DFT results

crystal & space group & system & theory & remark & surface energy [J/m²] \\
\hline
orthorhombic CaIn$_{4}$Ni & Cmcm, orthorhombic & (010) surface, no spin & r2SCAN+rVV10 & - & 1.00 \\
defect chalcopyrite HgIn$_{2}$Te$_{4}$ & I-4, tetragonal & (110) surface & r2SCAN+rVV10 & may be polar & 0.48 \\